[HSE06 on r2SCAN+rVV10 geometries] polar orthorhombic (Pca21) Hf0.5Zr0.5O2 with Ba on 6.25% of the cation sites and W on 6.25% of the cation sites, stress-free, one quasi-random Hf14Zr14Ba2W2O64 cell, uniform polarization reversal through the tetragonal structure (remark: the tetragonal structure is distorted): calculated band-gap energy (at the transition state) = 4.1 eV